r2SCAN+U gives lithium gallium vanadium oxide (LiGaVO4) (C2/m) an effective density of states at the valence band edge at 300 K of 1.9e+20 cm^-3, a valence-band separation Ev1 − Ev2 within the VBM spin channel of 0.15 eV and an energy separation between the spin-up and spin-down valence-band maxima of 1.51 eV. r2SCAN+U gives cesium lithium tungsten fluoride (Cs2LiWF6) (Pmmn) an effective density of states at the valence band edge at 300 K of 1.1e+21 cm^-3 and a valence-band separation Ev1 − Ev2 within the VBM spin channel of 0.00 eV. DFT (r2SCAN) predicts that Na6ZrO5 (I4mm) has an electron DOS effective mass of 0.47 mₑ, a CB effective density of states at 300 K of 8.2e+18 cm^-3, a splitting between the lowest and second-lowest conduction bands of 2.56 eV, a mh* of 4.0 mₑ, a mh* (DOS) of 3.9 mₑ and an effective density of states at the valence band edge at 300 K of 1.9e+20 cm^-3. DFT (r2SCAN) gives Zr3Co2PdAl3 (P-62m) (remark: metallic, and in good metals electrons carry most of the heat) a K/μ of 2.19, a longitudinal acoustic velocity of 5.90 km/s, a vt of 3.14 km/s, a mean sound speed of 3.51 km/s, a Debye temp. of 411 K and an amorphous limit of the lattice thermal conductivity of 1.0 W/(m·K). r2SCAN+rVV10 gives ZnGaAlTe2Se2 (C2) a calculated smallest direct gap of 1.86 eV and a calculated band gap including spin-orbit coupling of 1.72 eV. r2SCAN+rVV10 predicts that CsCu2OsCl8 (C2/m) has a formation enthalpy of -0.95 eV atom⁻¹. DFT (r2SCAN) predicts that CoNi5 (P4/mmm) has a real part of the dielectric function at 633 nm of -13 and an absorptive part ε2 of the complex permittivity for 633 nm light of 24. DFT (r2SCAN) predicts that Ho(CH3ON)2(HCO2)3 (C2) has a number of electrons in occupied 2p states per C atom of 2.0, a mean energy of the filled carbon 2p states measured from the valence band edge of -5.61 eV, a number of electrons in occupied 2p states per O atom of 4.7 and a mean energy of the filled oxygen 2p states measured from the valence band edge of -2.75 eV. DFT (r2SCAN) predicts that triplite-type Cd2(PO4)F has a number of electrons in occupied 2p states per F atom of 5.8 and a mean energy of the filled fluorine 2p states measured from the valence band edge of -3.05 eV. DFT (r2SCAN) predicts that Au8Zn5Ga (I-4) has a mean Au Bader volume of 20.8 Å^3, a mean Zn Bader volume of 11.8 Å^3 and a mean Ga Bader volume of 13.5 Å^3. DFT (r2SCAN) predicts that FeCm4OS6 (P63mc) has an EFG Vzz (Fe) of 14.8 ×10²¹ V/m², a (Vxx − Vyy)/Vzz at the Fe site of 0.01, an EFG Vzz (O) of 0.78 ×10²¹ V/m², a (Vxx − Vyy)/Vzz at the O site of 0.07, a magnitude of the O quadrupole coupling constant of 0.485 MHz and a highest pure quadrupole resonance frequency of oxygen of 0.145 MHz. r2SCAN+rVV10 gives La2HBr3 (C2/m) a number of electrons in occupied 5d states per La atom of 1.9, a mean energy of the filled lanthanum 5d states measured from the valence band edge of -3.51 eV, a number of electrons in occupied 4f states per La atom of 0.2, a mean energy of the filled lanthanum 4f states measured from the valence band edge of -2.81 eV, a number of electrons in occupied 1s states per H atom of 1.1 and a mean energy of the filled hydrogen 1s states measured from the valence band edge of -4.84 eV. DFT (r2SCAN) gives intermetallic CaPd2Cu3 (P6/mmm) a ⟨q_Bader⟩(Ca) of 1.42 e, a ⟨q_Bader⟩(Pd) of -0.61 e and a ⟨q_Bader⟩(Cu) of -0.07 e. hybrid DFT (HSE06) predicts that AgBi2S3F (P21/m) has a calculated smallest direct gap of 2.01 eV, a calculated band gap including spin-orbit coupling of 1.26 eV and a calculated direct band gap with SOC of 1.42 eV. DFT (r2SCAN) gives intermetallic Ga3Al (I4/mmm) a ħω_p of 12.34 eV, an RMS Fermi velocity of 16.7 ×10⁵ m/s, a ρ0 × λ of 5.60 ×10⁻¹⁶ Ω m², a minimum plasma frequency of 11.83 eV, a largest principal plasma frequency of 13.30 eV and a best-axis ρλ of 4.98 ×10⁻¹⁶ Ω m². r2SCAN+rVV10 shifted to the HSE06 gap gives C8H4MnO4 (P2/c) a long-wavelength refractive index of 1.81, an ion-clamped dielectric constant of 3.28, an index of refraction n for 589 nm light of 1.86, a double refraction at long wavelengths of 0.352, a birefringence Δn at 589 nm of 0.396 and a νd of 20. r2SCAN+rVV10 gives rubidium yttrium selenide (RbYSe2) (P6_3/mmc) a cell volume per atom of 30.1 A^3/atom. DFT (r2SCAN) gives Bi4V2O11 (P21/c) an electron DOS effective mass of 1.3 mₑ, a CB effective density of states at 300 K of 3.5e+19 cm^-3, a splitting between the lowest and second-lowest conduction bands of 0.14 eV, a mh* of 6.8 mₑ, a mh* (DOS) of 12 mₑ and an effective density of states at the valence band edge at 300 K of 1e+21 cm^-3. DFT (r2SCAN) gives calcium gallium silicide (Ca2GaSi) (P2_1/m) a mean Ca Bader volume of 15.6 Å^3, a mean Ga Bader volume of 33.2 Å^3 and a mean Si Bader volume of 35.8 Å^3. DFT (r2SCAN) predicts that yttrium rhodium antimonide (Y5Rh2Sb) (I4/mcm) has a number of electrons in occupied 4d states per Y atom of 2.0, an occupied Y 4d band centre relative to EF of -1.98 eV, a number of electrons in occupied 4d states per Rh atom of 8.4, an occupied Rh 4d band centre relative to EF of -2.51 eV, a number of electrons in occupied 5s states per Sb atom of 1.5 and an occupied Sb 5s band centre relative to EF of -9.89 eV. DFT (r2SCAN) predicts that WNiRh (Imm2) has a bulk modulus K of 293 GPa. DFT (r2SCAN) gives Zr4NiPd (Cmmm) an unscreened Drude plasma energy of 4.44 eV, a lowest principal unscreened plasma frequency of 4.28 eV, a lowest plasmon energy of 13.41 eV, a −ε1/ε2 at 633 nm of 0.28, a percentage of solar radiation absorbed by an opaque slab of 38 % and a visible transmittance T_vis at a film thickness of 10 nm of 21 %. DFT (r2SCAN) gives intermetallic MoCoIr2 (Amm2) (remark: metallic, and in good metals electrons carry most of the heat) a K/μ of 1.90, a longitudinal acoustic velocity of 5.64 km/s, a vt of 3.14 km/s, a mean sound speed of 3.49 km/s, a Debye temp. of 435 K and an amorphous limit of the lattice thermal conductivity of 1.2 W/(m·K). r2SCAN+rVV10 predicts that Ag2SnTe2 (C2/c) has a ΔE_hull of 102 meV per atom, a cohesive energy of 3.03 eV atom⁻¹, a mass per unit volume of 6.86 g cm⁻³ and a formation energy per atom including spin-orbit coupling of -0.056 eV atom⁻¹.